Computed values

When tetragonal Li₂PbNb₂O₇ (space group I4/mmm) is calculated with PBEsol, the ΔHf is -2.42 eV atom⁻¹.
When hexagonal MoSSe (space group P6̄m2) (-2.4% strain along [11̄00], no Poisson relaxation) is calculated with HSE06@PBE, the calculated Eg^dir is 1.530 eV.
When trigonal Cu₂InAlS₄ (space group P3̄m1) is calculated with SevenNet-l3i5 (machine-learned potential), the average volume per atom is 21.1 Å³/atom.
We ran WC+SOC on rhombohedral GaAlPAs (space group R3m) (biaxially strained by -1% in the (112̄0) plane) and found that its calculated Eg^dir is 1.214 eV.
When monoclinic Ga₆AsSb₅ (space group Cm) is calculated with r2SCAN, the average volume per atom is 27.8 Å³/atom.
When tetragonal MgAg₂GeTe₄ (space group I4̄) (biaxially strained by -0.8% in the (001) plane) is calculated with PBEsol, the average volume per atom is 30.7 Å³/atom.
When tetragonal Fe₃Ni₂ (space group P4/mmm) (biaxially strained by +2% in the (001) plane) is calculated with PBEsol, the average volume per atom is 11.0 Å³/atom.
When rhombohedral Y₂In₃N₅ (space group R3̄m) is calculated with AM05 (remark: doubtful), the directionally averaged hole effective mass (harmonic mean) is 0.693 m₀.
When tetragonal Li₅AlN₂Te (space group P4/mmm) is calculated with LDA, the directionally averaged hole effective mass (harmonic mean) is 0.540 m₀, the polycrystalline shear modulus in the Voigt-Reuss-Hill approximation is 29.57 GPa, the aggregate Young's modulus Y (VRH) is 73.68 GPa, the elastic constant C11 is 82.10 GPa and the elastic constant C12 is 19.01 GPa.
When Pt2SbAs (space group P-6m2) (-2% biaxial strain in the (0001) plane) is calculated with r2SCAN (remark: doubtful: the average over energy may be far from the value at the Fermi level itself, and can even change the other way), the D(E) averaged from about 0.2 eV below to about 0.2 eV above EF is 0.471 states/eV per atom.
When monoclinic MnCl₂ (space group C2/m) (cell parameters taken from MnBr₂) is calculated with r²SCAN+rVV10, the net spin moment is 0.00 μB per atom.
When monoclinic Zr₂TiCrN₄ (space group P2/m) is calculated with PBE, the D(E) averaged from about 0.4 eV below to about 0.4 eV above EF is 0.424 states/eV per atom and the largest local magnetic moment (spin contribution) is 1.835 μB.
When monoclinic MgCdZnO₃ (space group Cm) is calculated with SCAN, the directionally averaged hole effective mass (harmonic mean) is 0.675 m₀.
We ran PBEsol on CdZn2Al2O6 (space group R3m) and found that its mass per unit volume is 5.336 g/cm³, its avg. NN distance rNN is 1.948 Å, its cell length a is 3.143 Å, its lattice parameter c is 42.91 Å and its average Al-site bond length (first coordination sphere) is 1.947 Å.
We ran Buckingham (force field) on TiO2 (space group P3221) (+1.6% biaxial strain in the (0001) plane, other dimensions held) (remark: without LO-TO splitting) and found that its ω_max(Γ) is 875 cm⁻¹. Experiment gives unstrained TiO2 (rutile, P42/mnm) a highest zone-centre phonon of 826 cm⁻¹ (B2g, highest Raman-active mode).
When PbCdGeS4 (space group I-4) is calculated with HSE06@PBE, the calculated Eg is 2.83 eV.